DFT results

film of HfSi<sub>2</sub> on c-BN(001)
functional: r2SCAN
specific interface energy γ<sub>i</sub>: 1.82 J/m^2

CaCd<sub>2</sub>Sb<sub>2</sub>(0001) [P-3m1] with a NbN(100) [Fm-3m] overlayer
functional: r2SCAN+rVV10
remark: this method failed a lab check: work of separation
work of interfacial separation: 0.83 J/m^2

CoNb/a-ZrO<sub>2</sub> interface
functional: r2SCAN with HSE06 band edges
remark: a learned potential made the glass; doubtful
E<sub>F</sub> − E<sub>v</sub> at the interface: 3.948 eV

film of Pd<sub>3</sub>Sn on 6H-SiC(0001)
functional: r2SCAN
specific interface energy γ<sub>i</sub>: 1.01 J/m^2

TiN(001) on ZrO2-ended BaZrO3(001) (cubic perovskite structure)
functional: r2SCAN+rVV10 with HSE06 band edges
E<sub>c</sub> − E<sub>F</sub> at the interface: 0.93 eV

Ru(0001) on B-terminated W<sub>2</sub>B(001)
functional: r2SCAN+rVV10
equilibrium interface separation d<sub>eq</sub>: 1.59 Å

junction between AlGaAs (31.25% Al) and InGaP (31.25% In), coherently strained to (001)-oriented GaAs
functional: HSE06 + spin-orbit coupling
ΔE<sub>c</sub> (In<sub>0.3125</sub>Ga<sub>0.6875</sub>P relative to Al<sub>0.3125</sub>Ga<sub>0.6875</sub>As): 0.007 eV
ΔE<sub>v</sub> (Al<sub>0.3125</sub>Ga<sub>0.6875</sub>As relative to In<sub>0.3125</sub>Ga<sub>0.6875</sub>P): 0.235 eV
theoretical energy gap of Al<sub>0.3125</sub>Ga<sub>0.6875</sub>As: 1.718 eV
theoretical energy gap of In<sub>0.3125</sub>Ga<sub>0.6875</sub>P: 1.960 eV

1L-MoTe<sub>2</sub>/1L-ZrS<sub>3</sub>
functional: r2SCAN+rVV10
binding energy between the layers: 17.42 meV/Å^2
interface spacing: 3.61 Å
interfacial dipole shift: -0.027 eV

Ga<sub>2</sub>AsP(112) [P-4m2] [zincblende (110)]/ZnSnP<sub>2</sub>(110) [I-42d] heterojunction, lattice match 3
functional: r2SCAN+rVV10
remark: not checked against measurements
ΔE<sub>v</sub> (Ga<sub>2</sub>AsP relative to ZnSnP<sub>2</sub>): 0.09 eV
ΔE<sub>c</sub> (Ga<sub>2</sub>AsP relative to ZnSnP<sub>2</sub>): 0.19 eV

film of MoSi<sub>2</sub> on AlAs(001)
functional: r2SCAN with HSE06 band edges
remark: this method failed a lab check: a barrier's change between two contacts on one III–V crystal; this method failed a lab check: a barrier's change between two nitrides or other such compounds on Si or Ge
E<sub>c</sub> − E<sub>F</sub> at the interface: 0.91 eV
E<sub>F</sub> − E<sub>v</sub> at the interface: 1.08 eV

film of Ti on In<sub>2</sub>AsP(001)
functional: r2SCAN with HSE06 band edges
remark: this method failed a lab check: a barrier's change between two contacts on one III–V crystal; this method failed a lab check: a barrier's change between two nitrides or other such compounds on Si or Ge
E<sub>c</sub> − E<sub>F</sub> at the interface: -0.06 eV
E<sub>F</sub> − E<sub>v</sub> at the interface: 0.81 eV

4H-SiC/a-Sc<sub>0.5</sub>Si<sub>0.5</sub>O<sub>1.5</sub>N<sub>0.17</sub> interface
functional: r2SCAN with hybrid band edges
remark: a learned potential made the glass
ΔE<sub>v</sub> (4H-SiC relative to Sc<sub>0.5</sub>Si<sub>0.5</sub>O<sub>1.5</sub>N<sub>0.17</sub>): 1.95 eV

junction between Y<sub>0.5</sub>Bi<sub>0.5</sub>Ga<sub>0.25</sub>Lu<sub>0.75</sub>O<sub>3</sub> and AgTa<sub>0.25</sub>Nb<sub>0.75</sub>O<sub>3</sub>, coherently strained to (001)-oriented Y<sub>0.5</sub>Bi<sub>0.5</sub>Ga<sub>0.25</sub>Lu<sub>0.75</sub>O<sub>3</sub>
functional: a dielectric-dependent hybrid + spin-orbit coupling
remark: this method failed a lab check: barrier for electrons
ΔE<sub>c</sub> (AgTa<sub>0.25</sub>Nb<sub>0.75</sub>O<sub>3</sub> relative to Y<sub>0.5</sub>Bi<sub>0.5</sub>Ga<sub>0.25</sub>Lu<sub>0.75</sub>O<sub>3</sub>): -1.835 eV

TaAs<sub>2</sub>(100) [C2/m] with an YbIn(110) [Pm-3m] overlayer
functional: r2SCAN+rVV10
work of interfacial separation: 2.15 J/m^2
shortest interatomic distance across the interface: 2.66 Å
V<sub>CPD</sub>: -1.39 eV

NiSb(10-10) [P6<sub>3</sub>/mmc]/NiF<sub>2</sub>(110) [P4<sub>2</sub>/mnm] contact
functional: r2SCAN+rVV10 with HSE06 band edges
remark: this method failed a lab check: a barrier's change between two metals on one substrate
E<sub>c</sub> − E<sub>F</sub> at the interface: 2.55 eV
E<sub>F</sub> − E<sub>v</sub> at the interface: 3.43 eV

InGaAs<sub>2</sub>/a-P<sub>2</sub>O<sub>5</sub> interface
functional: dielectric-dependent PBE0
remark: a learned potential made the glass; this method failed its lab check
theoretical energy gap of the insulator: 8.908 eV